Simulation summary

| crystal | space group | system | functional | remark | surface energy [J/m2] |
|---|---|---|---|---|---|
| Ga₈Pd₃Tm₃(123) surface | Immm | - | r2SCAN meta-GGA | - | 1.3 |
| S₃Sb₃Se(10-2) surface | P-1 | - | r²SCAN+D4 | perhaps lowered by a distortion | 0.2 |
| Ti4GaC3Bi | R3m | (0001) surface | r2SCAN meta-GGA | - | 0.2 |
| InSi₂Tm₂(310) surface | P4/mbm | - | r2SCAN meta-GGA | - | 1.1 |
| MgCd3Sb8Si2Br16 | P3m1 | (11-20) surface | r²SCAN+rVV10 | - | 0.4 |
| BAs | P63mc | (10-16) surface | r²SCAN+rVV10 | - | 1.9 |
| W3Ni4Pd4 | C2/m | (001) surface, no spin | r2SCAN meta-GGA | - | 1.9 |
| ordered Rb₃.₅Li₀.₅Hf₁₁Te₂₄(001) surface | P1 | - | r²SCAN+rVV10 | - | 0.1 |
| HfN₃Ti₂(13-3) surface | C2/c | - | r2SCAN meta-GGA | - | 1.5 |
| IPS₂Zn₄(110) surface | I-42m | - | r2SCAN meta-GGA | - | 0.4 |
| AcAs₂Ni₂(113) surface | Pnma | NSP calculation | DFT (PBEsol) | - | 1.2 |
| AsCs₄F₃(111) surface | Cmcm | - | r²SCAN+rVV10 | - | 0.1 |